bare m-ZrO2(-111) surface, ordered monolayer of the phosphonic acid C11H26NO3P (R-PO(OH)2 → RPO3H* + H*, R = 11-aminoundecyl, H* on a surface anion) by rev-vdW-DF2 (remark: not checked against measurements; a small difference, which magnifies errors; at one density or more, a proton has passed between the heads, so the equation gives their average form; at one density or more, protons moved, so the layer isn't quite the equation's product) -> grafting energy per additional molecule between grafting densities of 2.25 and 4.51 nm⁻² (negative = favourable) -2.7 eV
amorphous oxide with a metal composition of In:Ga:Zn = 1:1:4, Zn atom (bonded to 4 O at 1.89 to 2.07 Å), defect-free, quenched sample 6 by HSE06 on r2SCAN geometries (remark: such values missed their lab check; a learned potential made the glass; the sign means little, as η is near 1) -> C_Q(⁶⁷Zn) -23.4 MHz